| Compound | Case | Theory | Remark | Slope of the formation energy with tensile biaxial strain in the (001) plane (charge +2, Fermi level at the valence band top, minimum over orientations) [meV/%] | Slope of the formation energy with tensile biaxial strain in the (001) plane (charge +2, Fermi level at the valence band top, maximum over orientations) [meV/%] | Slope of the formation energy with tensile strain under uniaxial stress along [110] (charge +2, Fermi level at the valence band top, minimum over orientations) [meV/%] | Slope of the formation energy with tensile strain under uniaxial stress along [110] (charge +2, Fermi level at the valence band top, maximum over orientations) [meV/%] |
|---|---|---|---|---|---|---|---|
| magnesia (MgO) | defect pair of a N-for-O substitution and a Sc-for-Mg substitution, ground-state configuration in each charge state | DD-r²SCAN | the pair may not be bound; the supercell may bias an open shell's anisotropy; not checked against measurements | -180 | -171 | -84 | -80 |